Calculated properties

Ag2CdSiSe2Te2 in C2, monoclinic by LDA => E_f -0.19 eV/atom
HgB2C8N8 in P-3m1, trigonal by HSE06+D3(BJ) => theoretical VBM–CBM gap 6.49 eV
Zr3TiC in Pm-3m, cubic by TM => atomic volume 18.8 Å3/atom
TiPt2O6 in P-31m, trigonal by PBEsol => E_f -1.37 eV/atom
ordered Mg0.25Cd0.25Zn0.5S in Amm2, orthorhombic by PBEsol (remark: without LO-TO splitting) => maximum zone-center phonon frequency (no LO-TO splitting) 363 cm-1
ScAg2Al3 in P6/mmm by PBEsol => theoretical VBM–CBM gap 0.00 eV
ordered Mg0.5Zn0.5S0.75Te0.25 in R3m, rhombohedral, +0.75% biaxial strain in the (0001) plane by HSE06 => theoretical minimum vertical band gap 1.283 eV, E_strain 0.895 meV per atom, average in-plane stress (tensile positive) 0.801 GPa
ZrPdNiAl in F-43m, cubic by PBEsol => atomic volume 15.2 Å3/atom